InP (001) 2x2 with H surface termination, reaction Si2H6(g) + H* → SiH3* + SiH4(g) (exchange with a surface group; the molecule's Si atom bonds to the surface group's H atom, and the rest of the molecule stays on the surface) at a surface P atom, one H on each dimer, 1.39 nm² cell by transition-state theory on rev-vdW-DF2//r2SCAN+rVV10 (remark: not checked against measurements) => log_10 r for barrier crossing from the gas phase (r in s⁻¹ per unoccupied site, p = 1 Torr, T = 400 °C) -7.1, log_10 r for barrier crossing from the gas phase (r in s⁻¹ per unoccupied site, p = 1 Torr, T = 550 °C) -5.3, log_10 r for barrier crossing from the gas phase (r in s⁻¹ per unoccupied site, p = 1 Torr, T = 700 °C) -4.0, log10 k for the surface reaction of the adsorbed reactant (k in s⁻¹, 400 °C) -0.1, log10 k for the surface reaction of the adsorbed reactant (k in s⁻¹, 550 °C) 2.1, log10 k for the surface reaction of the adsorbed reactant (k in s⁻¹, 700 °C) 3.7
tungsten silicide (space group I4/mmm), substrate-free layer, 2.97 nm thick, parallel to the (101) plane, atomic layers: 30, termination: Si on W (both surfaces), as-cut outer layer spacing: 0.99 Å by r²SCAN => relaxed d_1,2 (top layer = 1) 0.963 Å, relaxed d_2,3 (top layer = 1) 0.863 Å, relaxed d_3,4 (top layer = 1) 1.016 Å